DFT results

[HSE06] ordered In0.5Al0.5F3 (P312, no. 149), temperature: 300: lattice thermal conductivity along c at 300 K by the Boltzmann equation in HSE06 = 13.91 W/(m K)
[r2SCAN+U] BaW2O6 (C2/m, no. 12): bulk modulus = 91 GPa
[r2SCAN+rVV10] Ni3GeTe2 (P6_3/mmc, no. 194): formation energy = -0.26 eV per atom
[GGA-PBEsol] MgNi (P4/mmm, no. 123): volume = 13.6 Å³ per atom
[isotropic Eliashberg theory in r2SCAN] InTi3N2 (P6_3/mmc, no. 194), spin-orbit: if heavy: superconducting temperature by isotropic Eliashberg theory = 7.5 K
[r²SCAN] MgAl2SiP4 (Pmc2_1, no. 26): static dielectric constant = 9.8
[r2SCAN+rVV10] PbGeTe2 (R3m, no. 160): static dielectric constant = 191.7
[r2SCAN+rVV10] ordered AgSe0.5S0.5 (P-4m2, no. 115): spin polarisation of the current, negative for the minority spin = 0.00 %, root-mean-square Fermi velocity = 4.54 10⁵ m/s, lowest plasma frequency of any direction = 3.78 eV, resistivity times mean free path = 12.5 10⁻¹⁶ Ω m², resistivity times mean free path, along the best axis = 11.2 10⁻¹⁶ Ω m², resistivity times mean free path, along the worst axis = 16.5 10⁻¹⁶ Ω m²
[r2SCAN with the gap of HSE06, with independent particles] NaBaMgGeN3 (C2/m, no. 12): film's extinction coefficient k at 193 nm = 1.34, film's refractive index n at 193 nm = 2.49
[r2SCAN+rVV10] nasonite (Ca4Pb6Si6O21Cl2): shear modulus = 36 GPa, Young's modulus = 90 GPa
[strained cells' stresses (r2SCAN+rVV10)] Ag2InAlTe4 (I-4): longitudinal modulus, as AMSET was given it = 67 GPa
[HSE06] KTaSe2 (P6_3/mmc, no. 194): calculated least direct gap = 1.54 eV, calculated band gap with spin-orbit coupling = 1.02 eV, density = 6.99 g/cm³, energy above competing phases = 66 meV/atom
[r2SCAN with the coupling to phonons] Nb2InN (P63/mmc), spin-orbit: if heavy: Sommerfeld coefficient γ in r2SCAN, with any correction for spin-orbit coupling = 8.27 mJ/(mol K²)
[Meep, on r2SCAN with the gap of G0W0 from r2SCAN] SrCaMg4BiSb3 (P3m1, no. 156), gap: G0W0, wavelength: 365, period: 100, width: 30, height: 150: wire-grid extinction ratio at 365 nm = 32.9 dB, wire-grid transmittance at 365 nm = 54 %
[Boltzmann equation in the hybrid HSE06, with S's mass set to 79] zinc-blende BeS (F-43m), temperature: 300, mass of: S, mass: 79.0: share of the lattice thermal conductivity that is tunnelling between modes at 300 K by the Boltzmann equation in HSE06, with one element's mass changed = 0.21 %, share of the heat-carrying phonons' scattering that is by four-phonon collisions at 300 K by the Boltzmann equation in HSE06, with one element's mass changed = 11.7 %, free path beyond which half of the heat is carried at 300 K by the Boltzmann equation in HSE06, with one element's mass changed = 198.9 nm, lattice thermal conductivity along a at 300 K by the Boltzmann equation in HSE06, with one element's mass changed = 178.72 W/(m K), lattice thermal conductivity along b at 300 K by the Boltzmann equation in HSE06, with one element's mass changed = 178.72 W/(m K), lattice thermal conductivity along c at 300 K by the Boltzmann equation in HSE06, with one element's mass changed = 178.72 W/(m K)
[r²SCAN] Ba2SrPd2 (R-3, no. 148): density = 5.57 g/cm³, cohesive energy = 3.33 eV/atom, states at Fermi level = 0.48 per eV per atom